Calculated properties

Formula & Symmetry & System & Theory & Result \\
\hline
ordered Ge$_{0.75}$Si$_{0.25}$ & Imm2 & neutral silicon antisite on the germanium site (next to 2 Ge and 2 Si), 32-atom cell & PBEsol & mean outward shift of the defect site's first shell of neighbours -0.035 Å; largest shift of a host atom 0.043 Å \\
ordered Sn$_{0.2}$Si$_{0.8}$C & R3m & nitrogen on the carbon site (site 4 of 5), 1 in 15 & PBE & lattice constant a 3.186 Å; lattice constant c 39.33 Å; mean distance from the doped site to its 4 nearest neighbours 1.951 Å; change in volume per atom -0.689 % \\